(110)-oriented Ti₂ZrN₃ surface (I4/mmm), 6.5 Å thick by PBEsol -> mean density of states in a window of roughly ±0.2 eV centred on EF 0.390 states/eV per atom
(110)-oriented CdLi₃ surface (Fm-3m), 7.0 Å thick by LDA -> mean density of states in a window of roughly ±0.2 eV centred on EF 0.551 states/eV per atom